When body-centered tetragonal ZnO (+1% biaxial strain in the (001) plane, other dimensions held) is calculated with PBE, the E_strain is 1.658 meV per atom and the mean in-plane stress σ∥ (positive = tensile) is 2.294 GPa.